First-principles data

r²SCANh predicts that tetragonal Ba2Zn2PSbF2 in P4mm has a theoretical band-gap energy of 0.6 eV.
LDA predicts that hexagonal CsAcSe2 in P63/mmc has an ε(0) of 12.
PBEsol+SOC predicts that cubic CuS in Fm-3m has a theoretical band-gap energy of 0.0 eV.
GGA-PBEsol gives trigonal ZnHg5S2Te4 in P3m1 a K0 of 47 GPa.
BEEF-vdW predicts that monoclinic SnBr2 in C2/m has an atomic volume of 35 Å³ per atom.
GGA-PBEsol gives CaMgRh2O2 in Fmmm a heat of formation of -1.0 eV atom⁻¹.
r²SCAN predicts that WIrTiAl in F-43m has a lowest ω_opt(Γ) (< 0 if imaginary) of 126.1 cm⁻¹.
mBEEF gives cubic LiMoOsIn in F-43m a theoretical band-gap energy of 0.0 eV.
r²SCAN+SOC gives monoclinic SnSi4Ge2C3 in Cm an atomic volume of 15 Å³ per atom.
r²SCAN predicts that zincblende AlP (+2.4% uniaxial strain along [111]) has a total energy per atom referenced to zero strain of 5.857 meV per atom and a uniaxial stress (tension positive) of 3.809 GPa.
r²SCAN gives trigonal Ta5NbC3 in P3m1 an ab-plane electron-phonon resistivity at 300 K of 16.67 μΩ-cm, a c-axis electron-phonon resistivity at 300 K of 14.18 μΩ-cm, a dimensionless electron–phonon coupling λel-ph of 0.201 and an electron mean free path λ (300 K) of 16.62 nm.
In the lab, unstrained TiO2 (phase not stated) shows a refractive index of 2.9 (at 488 nm, 298 K). In the lab, unstrained TiO2 (rutile, P42/mnm) shows an electronic permittivity of 7 (single crystal, direction not clearly stated). r²SCAN gives TiO2-II in Pbcn (+2.4% uniaxial strain along [010]) a lowest ω_opt(Γ) (< 0 if imaginary) of 144.4 cm⁻¹, an average electronic part of the relative permittivity of 6.618 and a long-wavelength refractive index n∞ averaged over polarisation directions of 2.573.
HSE06 predicts that orthorhombic La3ZnCdSn2 in Imm2 has a heat of formation of -0.7 eV atom⁻¹.
LAK predicts that hexagonal BaNi3Li2 in P6/mmm has a DOS within ~0.2 eV of EF of 0.479 states/eV per atom.
HSEsol predicts that MoIr3 in P63/mmc has a theoretical band-gap energy of 0.0 eV.
r²SCAN+D3(BJ)-ATM gives rhombohedral ZrTiN2 in R-3m an atomic volume of 11 Å³ per atom.